DFT results

RbBrCl2 (R-3m) by HISS => θ_D from elastic constants 128.5 K
Mg2Ge2PBi3 (C2) by DFT-r2SCAN => ΔE_f -0.05 eV atom⁻¹
PbSi5 (C2/m) by MACE-MPA-0 (machine-learned potential) => bulk modulus K 69 GPa
C2BiO3 (C2/m) by rVV10 => ΔE_f -0.97 eV atom⁻¹
Ca4Cl3FAt4 (I-42m) by rVV10 (remark: without LO-TO splitting) => highest optical phonon frequency at Γ 282 1/cm
Ag2SI4 (I4/m) by DFT-PBEsol => V/N 32.4 Å^3/atom
BaSr2NiS4 (C2/c) by DFT-HSE06 (remark: not the ground state; doubtful) => average electron effective mass 1.36 m0
InAlPSb (R3m) by DFT-HSE06 => V/N 27.3 Å^3/atom